Simulation summary

Q: What does DFT-PBE give for TiSiC2 in P63mc?
A: The hole conductivity effective mass (directional harmonic mean) is 0.689 m₀, the Hill shear modulus is 77.83 GPa, the Young's modulus (Voigt–Reuss–Hill average) is 203.8 GPa, the C11 is 332.4 GPa and the C12 is 112.3 GPa.

Q: What does WC give for Ru2RhNi in Pmmm?
A: The E_f is 0.1 eV per atom.

Task: estimate the PET-OMat-S (machine-learned potential) result for TaNbW2 in Pm.
Answer: V/N 17 Å³/atom

Task: estimate the rev-vdW-DF2 result for hafnium trichloride in P-31m.
Answer: DOS(E_F) 0.740 states/eV per atom

Task: estimate the DFT-PBE result for YPbPSe in P4/mmm (on the lattice of YPbPS).
Answer: C44 21.43 GPa, polycrystalline Poisson's ratio ν (Hill average) 0.282, polycrystalline longitudinal sound velocity 4.512 km s⁻¹, transverse acoustic velocity v_T in polycrystalline form 2.485 km s⁻¹ and θ_D from the mean sound velocity 283.3 K

Q: What does MACE-MPA-0 (machine-learned potential) give for Ga4P3Sb in Amm2 (remark: without LO-TO splitting)?
A: The ω_max(Γ) is 342 cm-1.

Q: What does PET-OMat-S (machine-learned potential) give for PdCu5Sn2 in Pmm2?
A: The bulk modulus B_0 is 109 GPa.

Task: estimate the DFT-PBEsol result for HfGeO4 in P-421m.
Answer: calculated band gap 2.4 eV